DFT results

compound & system & theory & remark & ΔBE(Zn 2p3/2) vs. the substrate peak [eV] & ΔBE_initial(Zn 2p3/2) vs. substrate peak [eV] \\
\hline
hydroxylated wurtzite ZnO(0001), with 5.6 bridging OH per nm² & surface Zn atom (bonded to 5 O; 1.1 Å below the adsorbate-free surface's top heavy atom) beside intact adsorbed N2H4, coverage 0.92 per nm² & r2SCAN ΔSCF on r2SCAN+rVV10 geometries & the slab has an unscreened polarization field; the slab's own field lowers the top's lines by roughly 0.2 eV against the substrate's; a bond of the surface opens & 0.14 & -0.23 \\